Simulation summary

[HSE06] rhombohedral ordered YGa1.5Al1.5 [R-3m, No. 166] (remark: doubtful: it includes the strain energy of another functional's geometry): E_f = -0.5 eV/atom
[PBEsol+D3(BJ)] Cu6SnO8 [Fm-3m], neutral O interstitial, 30-atom cell: mean density of states in a window of roughly ±0.4 eV centred on E_F = 0.548 states/eV per atom
[rev-vdW-DF2] monoclinic In3BiSb2Te9 [Cm, No. 8], 2D slab, 1 layer thick (remark: doubtful: it includes the strain energy of another functional's geometry): E_f = -0.1 eV/atom
[PBEsol] tetragonal diiron silicide [P4/mmm, No. 123], point defect Co_Fe (next to 12 Fe and 2 Si), 1-in-16 replacement: mean density of states in a window of roughly ±0.4 eV centred on E_F = 0.761 states/eV per atom, degree of spin polarisation around E_F = 11.02 %, net spin magnetization integrated over the cell = 17.34 Bohr magnetons, maximum site-projected spin moment = 2.649 Bohr magnetons